Computed values

transition state of the gas-phase reaction Hf(N(CH3)2)3Cp + cyclo[NHSiH2NHSiH2] → Hf(NHSiH2NHSiH2(cyclo[CHCHCHCHCH]))(N(CH3)2)3, singlet path; second reactant: a molecular model of a silazane ring of two Si; surface modeled: silicon nitride
functional: ωB97X-D3(BJ)
remark: another of the model's groups binds in the highest saddle, which may lie too low
breaking Hf–C bond length: 2.71 Å
bond order (Mayer) of the Hf–C bond undergoing cleavage: 0.45
breaking Si–N bond length: 1.86 Å
bond order (Mayer) of the Si–N bond undergoing cleavage: 0.78
Hf···N separation in the nascent bond: 2.25 Å
Hf–N Mayer bond order (forming bond): 0.53

the gas-phase reaction Hf(MeCp)2(CH3)2 + Si(O)(OSiH3)2 → Hf(OSi(OSiH3)2(cyclo[C(CH3)CHCHCHCH]))(MeCp)(CH3)2, second reactant: a molecular model of a silanone, which is an Si=O; surface modeled: silica
functional: ωB97X-D3(BJ)
r_Hf–C (broken bond, product geometry): 3.92 Å
MBO of the broken Hf–C bond in the product: 0.02
new Hf–O bond length in the product: 1.96 Å
Mayer bond order between the newly bonded Hf and O atoms in the product: 0.90
new Si–C bond length in the product: 1.89 Å
Mayer bond order between the newly bonded Si and C atoms in the product: 0.91